harmonic transition-state theory on optB88-vdW//rev-vdW-DF2 predicts that the reaction Ru(Me-amd)2(CO)2* → Ru(Me-amd)2(CO)* + CO* on Ru(0001) precovered with 5.7 NH per nm² (1.59 nm² cell, Me-amd: N,N'-dimethylacetamidinate) (remark: the same calculation in rev-vdW-DF2 missed its lab check on clean surfaces' barriers; may be too fast, as any rise to the separated fragments isn't counted) has a log10 of the forward rate constant in s⁻¹ (200 °C) of 10.9, a log10 of the forward rate constant in s⁻¹ (300 °C) of 11.3, a log10 of the forward rate constant in s⁻¹ (400 °C) of 11.6 and a log10 of the reaction probability per collision from the gas (300 °C, if the layer doesn't block it) of 0.0.
harmonic transition-state theory on rev-vdW-DF2 predicts that the reaction Al(CH3)* → Al* + CH3* on Al/Cu-terminated η2-CuAl(001) (axes b < c < a) (remark: this method missed its lab check on barriers) has a log10 of the forward rate constant in s⁻¹ (200 °C) of 7.7, a log10 of the forward rate constant in s⁻¹ (300 °C) of 8.5, a log10 of the forward rate constant in s⁻¹ (400 °C) of 9.0 and a log10 of the backward rate constant in s⁻¹ (300 °C, per site at unit coverages) of 7.8.
harmonic transition-state theory on optB88-vdW//rev-vdW-DF2 predicts that the reaction Ni(Me-amd)2* → Ni(Me-amd)* + Me-amd* on Al/Ni-terminated NiAl(110) precovered with 7.3 CH3 per nm² (1.64 nm² cell, Me-amd: N,N'-dimethylacetamidinate) (remark: the same calculation in rev-vdW-DF2 missed its lab check on clean surfaces' barriers; the surface itself rearranges; a bond is so stretched that an adsorbate may be little more than its pieces; the layer rearranges into a higher form than its reference, and a lower one may exist; may be too fast, as any rise to the separated fragments isn't counted) has a log10 of the forward rate constant in s⁻¹ (200 °C) of 11.2, a log10 of the forward rate constant in s⁻¹ (300 °C) of 11.8 and a log10 of the forward rate constant in s⁻¹ (400 °C) of 12.3.
harmonic transition-state theory on rev-vdW-DF2 predicts that CNH* → NH* + C* on the (101) facet of θ-CuAl2, Al/Cu-terminated (remark: this method missed its lab check on barriers) has a log10 of the forward rate constant in s⁻¹ (200 °C) of 3.3, a log10 of the forward rate constant in s⁻¹ (300 °C) of 5.0 and a log10 of the forward rate constant in s⁻¹ (400 °C) of 6.2.
harmonic transition-state theory on rev-vdW-DF2 gives the reaction Mo(CH2CHCH2)Cp(CO)2* → MoCp(CO)2* + CH2CHCH2* on Mo(321) precovered with 10.8 NH per nm² (1.67 nm² of surface per periodic cell) (remark: this method missed its lab check on clean surfaces' barriers; an adsorbed state may be short-lived; it may split as it lands; only an estimate, as no saddle converged; may be too fast, as any rise to the separated fragments isn't counted) a log10 of the forward rate constant in s⁻¹ (200 °C) of -0.6, a log10 of the forward rate constant in s⁻¹ (300 °C) of 1.6 and a log10 of the forward rate constant in s⁻¹ (400 °C) of 3.1.
harmonic transition-state theory on r2SCAN+rVV10//rev-vdW-DF2 predicts that H loss from Si3H8* to give SiH3SiH2SiH2* and H* on the Si-terminated (112) facet of tetragonal-phase WSi2 already carrying 6.4 Br adatoms per nm² (1.24 nm² of surface per periodic cell) (remark: the same calculation in rev-vdW-DF2 missed its lab check on clean surfaces' barriers; the surface itself rearranges; the layer has a lower arrangement that the search missed; the layer rearranges into a higher form than its reference, and a lower one may exist; the saddle is mainly another motion than the bond's breaking) has a log10 of the forward rate constant in s⁻¹ (200 °C) of 0.4, a log10 of the forward rate constant in s⁻¹ (300 °C) of 2.3 and a log10 of the forward rate constant in s⁻¹ (400 °C) of 3.7.
harmonic transition-state theory on RPBE//rev-vdW-DF2 predicts that the elementary step Al(N(CH3)2)(C5H5)* -> Al(C5H5)* + N(CH3)2* over Al-terminated Ni2Al3(10-11) has a log10 of the forward rate constant in s⁻¹ (200 °C) of 11.4, a log10 of the forward rate constant in s⁻¹ (300 °C) of 12.0, a log10 of the forward rate constant in s⁻¹ (400 °C) of 12.4 and a log10 of the backward rate constant in s⁻¹ (300 °C, per site at unit coverages) of 4.5.
harmonic transition-state theory on optB88-vdW//rev-vdW-DF2 gives dissociation of adsorbed cyclo[C(CH2CH3)(SiI3)CHCHCHCH] into adsorbed EtCp and adsorbed SiI3 on Ni/Si-terminated NiSi(010), with axes b < a < c (remark: the same calculation in rev-vdW-DF2 missed its lab check on barriers; the surface itself rearranges) a log10 of the forward rate constant in s⁻¹ (200 °C) of 8.0, a log10 of the forward rate constant in s⁻¹ (300 °C) of 9.2, a log10 of the forward rate constant in s⁻¹ (400 °C) of 10.0 and a log10 of the reaction probability per collision from the gas (300 °C) of 0.0.
harmonic transition-state theory on RPBE//rev-vdW-DF2 predicts that the reaction Ta(N(CH3)2)4(NH3)* → Ta(HN(CH3)2)(N(CH3)2)3(NH2)* on N-terminated ε-TaN(10-11) (remark: a reactant or product has no intact minimum; further bonds break past the saddle) has a log10 of the forward rate constant in s⁻¹ (200 °C) of 4.9, a log10 of the forward rate constant in s⁻¹ (300 °C) of 6.1 and a log10 of the forward rate constant in s⁻¹ (400 °C) of 7.0.
harmonic transition-state theory on r2SCAN+rVV10//rev-vdW-DF2 predicts that CH2CF2(ads) → CHCF2(ads) + H(ads) on the Rh(100) surface (remark: the same calculation in rev-vdW-DF2 missed its lab check on barriers) has a log10 of the forward rate constant in s⁻¹ (200 °C) of 9.2, a log10 of the forward rate constant in s⁻¹ (300 °C) of 9.9, a log10 of the forward rate constant in s⁻¹ (400 °C) of 10.3, a log10 of the backward rate constant in s⁻¹ (300 °C, per site at unit coverages) of 7.8 and a log10 of the reaction probability per collision from the gas (300 °C) of 0.0.
harmonic transition-state theory on rev-vdW-DF2 gives the reaction Hf(CH3O)(MeCp)2(CH3)(NH2)* → Hf(CH3O)(MeCp)2(CH3)(NH)* + H* on Hf/N-terminated HfN(100) (remark: this method missed its lab check on barriers; DFT didn't follow the whole path) a log10 of the forward rate constant in s⁻¹ (200 °C) of 3.5, a log10 of the forward rate constant in s⁻¹ (300 °C) of 5.2, a log10 of the forward rate constant in s⁻¹ (400 °C) of 6.4 and a log10 of the backward rate constant in s⁻¹ (300 °C, per site at unit coverages) of 3.6.
harmonic transition-state theory on RPBE//rev-vdW-DF2 gives the reaction Sc(acac)3* → Sc(acac)2* + acac* on Al/Sc-terminated Al3Sc(111) precovered with 2.5 CH3CH(CH2)CH3 per nm² (2.03 nm² cell, acac: acetylacetonate) (remark: the layer rearranges into a higher form than its reference, and a lower one may exist; no saddle, and the path may rise further; may be too fast, as any rise to the separated fragments isn't counted; the reactant is unbound in this method, so this means little) a log10 of the forward rate constant in s⁻¹ (200 °C) of -5.2, a log10 of the forward rate constant in s⁻¹ (300 °C) of -1.9 and a log10 of the forward rate constant in s⁻¹ (400 °C) of 0.4.
harmonic transition-state theory on r2SCAN+rVV10//rev-vdW-DF2 gives dissociation of adsorbed CHCHCHC into adsorbed CHCHC and CH on the (110) surface of tetragonal MoSi2, Mo/Si-terminated (remark: the same calculation in rev-vdW-DF2 missed its lab check on barriers) a log10 of the forward rate constant in s⁻¹ (200 °C) of -1.2, a log10 of the forward rate constant in s⁻¹ (300 °C) of 1.4, a log10 of the forward rate constant in s⁻¹ (400 °C) of 3.2 and a log10 of the backward rate constant in s⁻¹ (300 °C, per site at unit coverages) of -8.0.
harmonic transition-state theory on RPBE//rev-vdW-DF2 gives Co(tmeda)Cl2* + SiH3* → Co(tmeda)Cl* + SiH3Cl* on Co/Si-terminated CoSi2(110) (tmeda: tetramethylethylenediamine) (remark: only an estimate, as no saddle converged; further bonds break past the saddle) a log10 of the forward rate constant in s⁻¹ (200 °C, per site at unit coverages) of 8.7, a log10 of the forward rate constant in s⁻¹ (300 °C, per site at unit coverages) of 9.5, a log10 of the forward rate constant in s⁻¹ (400 °C, per site at unit coverages) of 10.1 and a log10 of the backward rate constant in s⁻¹ (300 °C, per site at unit coverages) of 7.5.
harmonic transition-state theory on RPBE//rev-vdW-DF2 predicts that cleavage of iodine from surface-bound SiI2, with SiI and I both staying adsorbed, on Mo5Si3(110) terminated by silicon has a log10 of the forward rate constant in s⁻¹ (200 °C) of 9.1, a log10 of the forward rate constant in s⁻¹ (300 °C) of 9.7, a log10 of the forward rate constant in s⁻¹ (400 °C) of 10.1, a log10 of the backward rate constant in s⁻¹ (300 °C, per site at unit coverages) of 4.7 and a log10 of the reaction probability per collision from the gas (300 °C) of 0.0.
harmonic transition-state theory on rev-vdW-DF2 gives the reaction Ni(tmeda)Cl* → Ni(tmeda)* + Cl* on Ni(111) (tmeda: tetramethylethylenediamine) (remark: this method missed its lab check on barriers) a log10 of the forward rate constant in s⁻¹ (200 °C) of 12.0, a log10 of the forward rate constant in s⁻¹ (300 °C) of 12.1, a log10 of the forward rate constant in s⁻¹ (400 °C) of 12.1 and a log10 of the backward rate constant in s⁻¹ (300 °C, per site at unit coverages) of 10.3.
harmonic transition-state theory on r2SCAN+rVV10//rev-vdW-DF2 predicts that the reaction C2H4* → CH2CH* + H* on Si-terminated HfSi(210) (axes b < c < a) (remark: the same calculation in rev-vdW-DF2 missed its lab check on barriers) has a log10 of the forward rate constant in s⁻¹ (200 °C) of 5.5, a log10 of the forward rate constant in s⁻¹ (300 °C) of 6.6, a log10 of the forward rate constant in s⁻¹ (400 °C) of 7.4, a log10 of the backward rate constant in s⁻¹ (300 °C, per site at unit coverages) of 5.1 and a log10 of the reaction probability per collision from the gas (300 °C) of -1.5.
harmonic transition-state theory on r2SCAN+rVV10//rev-vdW-DF2 predicts that the transfer of one oxygen atom from N2O* to the surface, leaving N2*, on Ir(111) initially covered with 1.9 Cp rings/nm² (1.61 nm² of surface per periodic cell) (remark: the same calculation in rev-vdW-DF2 missed its lab check on clean surfaces' barriers; the layer rearranges into a lower form than its reference; the layer has a lower arrangement that the search missed; counts from the reactant's rearranged layer; the top may be too high, as its layer is in a higher form than the reactant's) has a log10 of the forward rate constant in s⁻¹ (200 °C) of 11.6, a log10 of the forward rate constant in s⁻¹ (300 °C) of 11.9 and a log10 of the forward rate constant in s⁻¹ (400 °C) of 12.1.
harmonic transition-state theory on rev-vdW-DF2 gives the reaction Al(CH3)3* → Al(CH3)2* + CH3* on Al-terminated γ-TiAl(110) precovered with 17.5 Al per nm² (1.37 nm² of surface per periodic cell) (remark: this method missed its lab check on clean surfaces' barriers; an adsorbed state may be short-lived) a log10 of the forward rate constant in s⁻¹ (200 °C) of 12.3, a log10 of the forward rate constant in s⁻¹ (300 °C) of 12.4, a log10 of the forward rate constant in s⁻¹ (400 °C) of 12.4 and a log10 of the backward rate constant in s⁻¹ (300 °C, per site at unit coverages) of 10.0.
harmonic transition-state theory on RPBE//rev-vdW-DF2 predicts that CH3NCH2(ads) → CH2NCH2(ads) + H(ads) on the Pt(111) surface has a log10 of the forward rate constant in s⁻¹ (200 °C) of 6.6, a log10 of the forward rate constant in s⁻¹ (300 °C) of 7.8, a log10 of the forward rate constant in s⁻¹ (400 °C) of 8.6, a log10 of the backward rate constant in s⁻¹ (300 °C, per site at unit coverages) of 7.4 and a log10 of the reaction probability per collision from the gas (300 °C) of -7.2.
harmonic transition-state theory on RPBE//rev-vdW-DF2 gives the reaction C2H4* → 2 CH2* on Al-terminated D023-ZrAl3(110) a log10 of the forward rate constant in s⁻¹ (200 °C) of -5.4, a log10 of the forward rate constant in s⁻¹ (300 °C) of -2.1, a log10 of the forward rate constant in s⁻¹ (400 °C) of 0.2, a log10 of the backward rate constant in s⁻¹ (300 °C, per site at unit coverages) of -7.4 and a log10 of the reaction probability per collision from the gas (300 °C) of -14.2.
harmonic transition-state theory on r2SCAN+rVV10//rev-vdW-DF2 gives the reaction CH3* → CH2* + H* on Al-terminated Al3Ti(110) precovered with 12.1 C per nm² (1.4 nm² cell) (remark: the same calculation in rev-vdW-DF2 missed its lab check on clean surfaces' barriers; the surface itself rearranges; the layer rearranges into a lower form than its reference; the layer has a lower arrangement that the search missed; counts from the reactant's rearranged layer; the search may have missed a lower arrangement of the layer; may include a further rebuilding of the surface) a log10 of the forward rate constant in s⁻¹ (200 °C) of 1.7, a log10 of the forward rate constant in s⁻¹ (300 °C) of 3.6 and a log10 of the forward rate constant in s⁻¹ (400 °C) of 4.9.
harmonic transition-state theory on r2SCAN+rVV10//rev-vdW-DF2 gives the elementary step *SiCl3F → *SiCl2F + *Cl on the Si/Ti-terminated (131) facet of TiSi2 (C54 structure, a < b < c) (remark: the same calculation in rev-vdW-DF2 missed its lab check on barriers) a log10 of the forward rate constant in s⁻¹ (200 °C) of 9.5, a log10 of the forward rate constant in s⁻¹ (300 °C) of 10.0, a log10 of the forward rate constant in s⁻¹ (400 °C) of 10.4, a log10 of the backward rate constant in s⁻¹ (300 °C, per site at unit coverages) of -10.7 and a log10 of the reaction probability per collision from the gas (300 °C) of -0.2.
harmonic transition-state theory on rev-vdW-DF2 predicts that SiHCl3* → SiHCl2* + Cl* on Si-terminated IrSi(011) (b < a < c) with 5.1 F nm⁻² preadsorbed (1.57 nm² of surface per periodic cell) (remark: this method missed its lab check on clean surfaces' barriers; the saddle has no imaginary mode on a rigid slab; the saddle is mainly another motion than the bond's breaking) has a log10 of the forward rate constant in s⁻¹ (200 °C) of 1.2, a log10 of the forward rate constant in s⁻¹ (300 °C) of 3.0, a log10 of the forward rate constant in s⁻¹ (400 °C) of 4.2, a log10 of the backward rate constant in s⁻¹ (300 °C, per site at unit coverages) of -1.0 and a log10 of the reaction probability per collision from the gas (300 °C, if the layer doesn't block it) of -9.5.
harmonic transition-state theory on RPBE//rev-vdW-DF2 gives SiBrCH3* → CH3* + SiBr* on W(110) (remark: the path may rise further; only an estimate, as no saddle converged) a log10 of the forward rate constant in s⁻¹ (200 °C) of 11.9, a log10 of the forward rate constant in s⁻¹ (300 °C) of 12.2, a log10 of the forward rate constant in s⁻¹ (400 °C) of 12.4 and a log10 of the backward rate constant in s⁻¹ (300 °C, per site at unit coverages) of -16.5.
harmonic transition-state theory on rev-vdW-DF2 predicts that the formation of Co(PF3)4* and H* from CoH(PF3)4* on the Co/Si-terminated CoSi(100) slab with Co preadsorbed at an areal density of 20.5 nm⁻² (1.56 nm² of surface per periodic cell) (remark: this method missed its lab check on clean surfaces' barriers; it may split as it lands; may be too fast, as any rise to the separated fragments isn't counted) has a log10 of the forward rate constant in s⁻¹ (200 °C) of 10.4, a log10 of the forward rate constant in s⁻¹ (300 °C) of 10.8 and a log10 of the forward rate constant in s⁻¹ (400 °C) of 11.2.
harmonic transition-state theory on optB88-vdW//rev-vdW-DF2 predicts that the reaction Ru(dmbd)(CO)3* → Ru(CO)3* + dmbd* on Al-terminated RuAl(100) precovered with 1.9 CH3CH(CH2)CH3 per nm² (1.61 nm² cell, dmbd: 2,3-dimethylbutadiene) (remark: the same calculation in rev-vdW-DF2 missed its lab check on clean surfaces' barriers; DFT didn't follow the whole path; may be too fast, as any rise to the separated fragments isn't counted) has a log10 of the forward rate constant in s⁻¹ (200 °C) of 9.1, a log10 of the forward rate constant in s⁻¹ (300 °C) of 9.9 and a log10 of the forward rate constant in s⁻¹ (400 °C) of 10.4.
harmonic transition-state theory on RPBE//rev-vdW-DF2 predicts that the reaction Pt(CH2CHCH2)2* → Pt(CH2CHCH2)(CH2CHCH)* + H* on Si-terminated PtSi(011) (axes b < a < c) precovered with 3.8 CH3 per nm² (1.58 nm² cell) (remark: the layer rearranges into a higher form than its reference, and a lower one may exist; the barrier may be too high, as the path starts above the reactants' lowest state; the barrier may be too low, as DFT didn't follow the whole path; may be too fast, as any rise to the separated fragments isn't counted) has a log10 of the forward rate constant in s⁻¹ (200 °C) of -0.4, a log10 of the forward rate constant in s⁻¹ (300 °C) of 2.0 and a log10 of the forward rate constant in s⁻¹ (400 °C) of 3.7.
harmonic transition-state theory on rev-vdW-DF2 predicts that the surface reaction NbI5* → NbI4* + I* on silicon-terminated NbSi2(10-12) precovered with 3.3 N(CH3)2/nm² (1.53 nm² of surface per periodic cell) (remark: this method missed its lab check on clean surfaces' barriers; the barrier may be too high, as the path starts above the reactants' lowest state; the saddle has no imaginary mode on a rigid slab; the surface itself rearranges; the layer rearranges into a higher form than its reference, and a lower one may exist; the search may have missed a lower arrangement of the layer; may be too fast, as any rise to the separated fragments isn't counted) has a log10 of the forward rate constant in s⁻¹ (200 °C) of 2.0, a log10 of the forward rate constant in s⁻¹ (300 °C) of 3.9, a log10 of the forward rate constant in s⁻¹ (400 °C) of 5.1 and a log10 of the reaction probability per collision from the gas (300 °C, if the layer doesn't block it) of 0.0.
harmonic transition-state theory on optB88-vdW//rev-vdW-DF2 gives the reaction Co(iPr-amd)2* + O* → Co(CH3CH(CH2)NC(CH3)NCH(CH3)CH3)(iPr-amd)* + OH* on Co(0001) (iPr-amd: N,N'-diisopropylacetamidinate) (remark: the same calculation in rev-vdW-DF2 missed its lab check on barriers) a log10 of the forward rate constant in s⁻¹ (200 °C, per site at unit coverages) of 1.6, a log10 of the forward rate constant in s⁻¹ (300 °C, per site at unit coverages) of 3.5, a log10 of the forward rate constant in s⁻¹ (400 °C, per site at unit coverages) of 4.9 and a log10 of the backward rate constant in s⁻¹ (300 °C, per site at unit coverages) of 4.0.
harmonic transition-state theory on RPBE//rev-vdW-DF2 predicts that SiCl4* dissociation to SiCl3* + Cl* over Si-precovered, Si-terminated Mo3Si(110) (8.9 adatoms/nm²) (1.35 nm² of surface per periodic cell) (remark: may be too fast, as any rise to the separated fragments isn't counted; the reactant is unbound in this method, so this means little) has a log10 of the forward rate constant in s⁻¹ (200 °C) of -2.9, a log10 of the forward rate constant in s⁻¹ (300 °C) of -0.2 and a log10 of the forward rate constant in s⁻¹ (400 °C) of 1.6.
harmonic transition-state theory on RPBE//rev-vdW-DF2 predicts that SiCl4* dissociation to SiCl3* + Cl* over Si-precovered, Si-terminated NiSi2(111) (15.6 adatoms/nm²) (1.15 nm² of surface per periodic cell) (remark: may be too fast, as any rise to the separated fragments isn't counted; the reactant is unbound in this method, so this means little) has a log10 of the forward rate constant in s⁻¹ (200 °C) of 1.5, a log10 of the forward rate constant in s⁻¹ (300 °C) of 3.4 and a log10 of the forward rate constant in s⁻¹ (400 °C) of 4.7.